Calculated properties

[DFT-LDA] KTe₂Y (101̄0) in R3̄m, rhombohedral, 7.7 Å film (remark: doubtful: it includes the strain energy of another functional's geometry): surface energy = 0.70 J/m2
[HSEsol] ordered Cd₀.₂Hg₀.₈Se₀.₄Te₀.₆ (100) in I4̄m2, tetragonal, 9.0 Å film (remark: doubtful: it includes the strain energy of another functional's geometry): surface energy = 0.20 J/m2
[DFT-LDA] Au₅CaLa₄ (101) in P4/mmm, tetragonal, 10.8 Å film (remark: doubtful: it includes the strain energy of another functional's geometry): surface energy = 1.11 J/m2
[r2SCAN meta-GGA] Sn₂SrTe₃ (112̄0) in P3̄m1, trigonal, 11.3 Å film: surface energy = 0.43 J/m2
[DFT-LDA] Cd3SSeTe in Cc, (010) surface, 3.8 Å film (remark: doubtful: it includes the strain energy of another functional's geometry): surface energy = 0.32 J/m2
[DFT (PBEsol)] BaIr₂Sn₂ (100) in P4/nmm, tetragonal, 6.8 Å film: surface energy = 0.96 J/m2
[DFT (PBEsol)] MgRh₂Ta (100) in I4/mmm, tetragonal, 6.3 Å film: surface energy = 2.15 J/m2
[DFT-LDA] AlCaMg (101̄0) in P6̄2m, hexagonal, 20.3 Å film (remark: doubtful: it includes the strain energy of another functional's geometry): surface energy = 0.99 J/m2
[HSE06 hybrid DFT] CrO₄Sc (110) in I4₁/amd, tetragonal, 7.2 Å film (remark: doubtful: it includes the strain energy of another functional's geometry): surface energy = 0.77 J/m2
[N12] Ca₃GaZn₂ (110) in P4/mmm, tetragonal, 5.1 Å film (remark: doubtful: it includes the strain energy of another functional's geometry): surface energy = 0.73 J/m2
[r²SCAN+SOC] Hf₂N (101̄0) in P3̄m1, trigonal, 11.1 Å film (remark: doubtful: it includes the strain energy of another functional's geometry): surface energy = 2.77 J/m2
[HSE06 hybrid DFT] BaMgGa3 in I-4m2, (100) surface, 13.5 Å film (remark: doubtful: it includes the strain energy of another functional's geometry): surface energy = 0.78 J/m2
[mBEEF] FePtSc₂ (110) in P4/mmm, tetragonal, 11.2 Å film (remark: doubtful: it includes the strain energy of another functional's geometry): surface energy = 1.65 J/m2
[MACE-MPA-0 (machine-learned potential)] Ag₃Al (001) in C2/c, monoclinic, 11.7 Å film: surface energy = 0.74 J/m2
[SevenNet-0 (machine-learned potential)] AlCuNbNi (110) in F4̄3m, cubic, 8.5 Å film: surface energy = 1.32 J/m2
[PET-OMAD-S (machine-learned potential)] CuPd₂Ta (100) in I4/mmm, tetragonal, 7.7 Å film: surface energy = 2.26 J/m2
[DFT (PBEsol)] Ba₂Hf₃O₈ (110) in C2/m, monoclinic, 17.1 Å film: surface energy = 0.92 J/m2
[r²SCAN+D3(BJ)-ATM] Ag₄In₂Zn (100) in C2/m, monoclinic, 5.8 Å film: surface energy = 0.90 J/m2
[rev-vdW-DF2] PbTe₂ (001) in Pnnm, orthorhombic, 4.7 Å film: surface energy = 0.24 J/m2
[PET-OMat-S (machine-learned potential)] CHf₃N₄Zr₂ (110) in I4mm, tetragonal, 4.5 Å film: surface energy = 1.30 J/m2
[PET-OMat-S (machine-learned potential)] BaZnSi in P63/mmc, (11-20) surface, 6.4 Å film: surface energy = 0.71 J/m2
[r2SCAN meta-GGA] ordered Cd₀.₂Zn₀.₈S₀.₆Se₀.₄ (100) in I4̄m2, tetragonal, 3.9 Å film: surface energy = 0.37 J/m2
[DFT-LDA] Fe₃Sn (111) in Pm3̄m, cubic, 6.5 Å film (remark: doubtful: it includes the strain energy of another functional's geometry): surface energy = 1.67 J/m2
[MS-B86bl] Au₄Ti (100) in I4/m, tetragonal, 12.9 Å film (remark: doubtful: it includes the strain energy of another functional's geometry): surface energy = 1.69 J/m2